| Crystal | Space group | Method | Surface energy σ [J/m2] |
|---|---|---|---|
| Mn2(CN2)S2 (001) surface | C2/m, monoclinic | r2SCAN+rVV10 | 0.15 |